First-principles data

r²SCAN predicts that (01-12) cleavage of lithium niobate (space group R3c, #161) (LiNbO3-type, cleaved between atomic layers 0.98 Å apart to give Li- and O-terminated surfaces) (remark: not checked against measurements) has a peak traction (in rigid separation) of 19.2 GPa and an opening at the peak traction of 0.49 Å.
r²SCAN predicts that cleavage on the (01-12) plane of SiC (space group P63mc) (4H polytype, a cut that shares one atomic plane's atoms between the two sides, with C outermost on both sides) (remark: not checked against measurements; this cut was chosen for its relaxed work, and a flat one may break fewer bonds) has a peak traction (in rigid separation) of 76.8 GPa and an opening at the peak traction of 0.68 Å.